First-principles data

crystal	system	theory	remark	result
polar orthorhombic (Pca21) ZrO2 with In on 6.25% of the cation sites and compensating vacancies on 1.56% of the O sites	(111) film with εxx = εyy = 0% in the film plane, one Zr30In2O63 SQS supercell, homogeneous reversal via space group Pbcm, O atoms traversing the cation planes	LDA	not checked against measurements	ferroelectric switching barrier 152.1 meV per formula unit; energy offset of the reversed-polarization state from the starting state, without dopant migration 12.0 meV per formula unit; ½ΔP on switching, c-axis component 67.2 μC/cm2
polar orthorhombic (Pca21) Hf0.5Zr0.5O2 with Sr on 6.25% of the cation sites and compensating vacancies on 3.12% of the O sites	(111) film at +2% biaxial strain, one quasi-random Hf15Zr15Sr2O62 cell, uniform polarization reversal with oxygen crossing the cation planes, through Pbcm	HSE06 on r2SCAN+rVV10 geometries	not checked against measurements	ferroelectric switching barrier 161.3 meV per formula unit
La,F-codoped polar orthorhombic ZrO2 (Pca2₁) with La on 6.25% of cation sites and F on 3.12% of anion sites	fully relaxed, one Zr30La2O62F2 SQS, uniform shift-across (SA) switching path through Pbcm, O passing through the cation planes	r²SCAN	not checked against measurements	ferroelectric switching barrier 144.3 meV per formula unit; energy offset of the reversed-polarization state from the starting state, without dopant migration 5.6 meV per formula unit; ½ΔP on switching, c-axis component 67.8 μC/cm2
polar orthorhombic (Pca21) ZrO2	(011) film, 0% biaxial strain, homogeneous switching with exchange of the polar and spacer layers	PBEsol	not checked against measurements	ferroelectric switching barrier 43.2 meV per formula unit; ½ΔP on switching, c-axis component 54.5 μC/cm2
polar orthorhombic (Pca21) HfO2 with Y on 6.25% of the cation sites and compensating vacancies on 1.56% of the O sites	(001) film at -1% biaxial strain, one quasi-random Hf30Y2O63 cell, uniform polarization reversal with oxygen crossing the cation planes, through Pbcm	LDA	not checked against measurements	ferroelectric switching barrier 156.4 meV per formula unit; energy offset of the reversed-polarization state from the starting state, without dopant migration 2.5 meV per formula unit; ½ΔP on switching, c-axis component 67.1 μC/cm2
polar orthorhombic HfO2 (No. 29) with La on 6.25% of cation sites, filling adjacent cation planes perpendicular to the b axis one after another, and compensating vacancies on 1.56% of O sites	Pbcm-mediated uniform switching, O displaced through the metal planes, Hf30La2O63 supercell, no external stress	LDA	not checked against measurements	ferroelectric switching barrier 159.7 meV per formula unit; energy offset of the reversed-polarization state from the starting state, without dopant migration -0.2 meV per formula unit; ½ΔP on switching, c-axis component 66.2 μC/cm2
polar Pca2₁ phase of HfO2 with 12.5 cat.% Ce	(111) film with εxx = εyy = -2% in the film plane, one Hf28Ce4O64 SQS supercell, homogeneous reversal via space group Pbcm, O atoms traversing the cation planes	PBEsol	not checked against measurements	ferroelectric switching barrier 152.7 meV per formula unit; energy offset of the reversed-polarization state from the starting state, without dopant migration 7.0 meV per formula unit; ½ΔP on switching, c-axis component 70.4 μC/cm2
wurtzite-phase ZnO in which selenium occupies 4.17% of the anion positions	σ = 0, Zn48O46Se2 cell, uniform +P → layered hexagonal → −P switching	r²SCAN	not checked against measurements	ferroelectric switching barrier 154.0 meV per formula unit; energy offset of the reversed-polarization state from the starting state, without dopant migration 0.0 meV per formula unit; ½ΔP on switching, c-axis component 83.0 μC/cm2
wurtzite GaN with Lu on 33.3% of the cation sites	(0001) film at +3% biaxial strain, one quasi-random Ga32Lu16N48 cell, lowest unconstrained path found for polarization reversal in 48 formula units	r2SCAN+rVV10	not checked against measurements	ferroelectric switching barrier 62.6 meV per formula unit
polar orthorhombic (Pca21) HfO2 with Al on 6.25% of the cation sites and Nb on 6.25% of the cation sites	(001) film at -2% biaxial strain, one quasi-random Hf28Al2Nb2O64 cell, uniform polarization reversal through the tetragonal structure	r2SCAN+rVV10	not checked against measurements; the tetragonal structure is distorted	ferroelectric switching barrier 79.5 meV per formula unit; energy offset of the reversed-polarization state from the starting state, without dopant migration 2.8 meV per formula unit; ½ΔP on switching, c-axis component 57.2 μC/cm2
polar orthorhombic (Pca21) ZrO2 with Be on 3.12% of the cation sites and compensating vacancies on 1.56% of the O sites	(111) film under +2% biaxial strain, one quasirandom Zr31BeO63 supercell, lowest of the unconstrained polarization-reversal paths found, 32 f.u. reversed	r2SCAN+rVV10	not checked against measurements	ferroelectric switching barrier 16.0 meV per formula unit
Hf0.5Zr0.5O2 in the polar orthorhombic Pca2_1 structure with Sr replacing 3.12% of the cations and O vacancies on 1.56% (compensating) and 1.56% (uncompensated) of the O sites	zero stress, single Zr16Hf15SrO62 SQS cell, homogeneous polarization switching with polar and spacer layers interchanged	LDA	not checked against measurements	ferroelectric switching barrier 49.5 meV per formula unit; energy offset of the reversed-polarization state from the starting state, without dopant migration 25.6 meV per formula unit; ½ΔP on switching, c-axis component 50.4 μC/cm2